- Zr4Ga5 (I4/mmm), (211) surface: r2SCAN work function 4.32 eV
- Sc3AsTe3 (I4132): HSE06 ΔEf -1.46 eV/atom
- HoPdAl (Pnma): r2SCAN (remark: 4f moments left out) magnetization M 0.00 μB/atom
- rhombohedral In3SiO6 (R-3, No. 148): isotropic Eliashberg theory in PBEsol superconducting transition temperature from isotropic Eliashberg theory 2.8 K